Computed values

Li2TlNbS4 (lithium thallium niobium sulfide) (I-42m) by r²SCAN -> NN Nb–S separation 2.28 Å, NN Li–S separation 2.55 Å, NN Tl–S separation 3.18 Å
Sc6CP2S3 (C2/m) by r²SCAN -> NN Sc–C separation 2.31 Å, NN Sc–P separation 2.57 Å, NN Sc–S separation 2.58 Å
Ti3Co2 (P4/mmm) by r²SCAN -> NN Ti–Co separation 2.58 Å, dNN(Ti–Ti) 2.84 Å
Ba2InRuO6 (Fm-3m) by r²SCAN -> NN Ru–O separation 1.96 Å, NN In–O separation 2.15 Å, NN Ba–O separation 2.91 Å
KPdF4 (potassium palladium fluoride) (Cmcm) by r²SCAN -> NN Pd–F separation 1.92 Å, NN K–F separation 2.67 Å
Cs2TiBr4Cl2 (C2/m) by r2SCAN+rVV10 -> NN Ti–Cl separation 2.34 Å, NN Ti–Br separation 2.52 Å, NN Cs–Br separation 3.64 Å
Sr-Ag-Ga-Sn compound SrAgGaSn2 (I-4m2) by r²SCAN -> NN Ag–Sn separation 2.80 Å, NN Ga–Sn separation 2.80 Å, NN Sr–Sn separation 3.67 Å
Ba3Ga(BO3)3 (R-3) by r²SCAN -> NN B–O separation 1.37 Å, NN Ga–O separation 1.99 Å, NN Ba–O separation 2.70 Å
Na2ErScTe4 (sodium erbium scandium telluride) (P2/m) by r2SCAN+rVV10 -> NN Sc–Te separation 2.96 Å, NN Er–Te separation 3.03 Å, NN Na–Te separation 3.16 Å
C12H16FeN6O2S2 (P-1) by r2SCAN+rVV10 -> NN O–H separation 0.98 Å, NN C–H separation 1.08 Å, NN C–N separation 1.17 Å, NN C–S separation 1.63 Å, NN Fe–N separation 1.90 Å
GdPt2Si2 (gadolinium platinum silicide) (P4/nmm) by r²SCAN -> NN Pt–Si separation 2.40 Å, NN Gd–Si separation 3.20 Å
C15H14N2O5W (P21) by r2SCAN+rVV10 -> NN H–C separation 1.08 Å, NN C–O separation 1.15 Å, NN N–C separation 1.34 Å, dNN(C–C) 1.38 Å, NN W–C separation 1.97 Å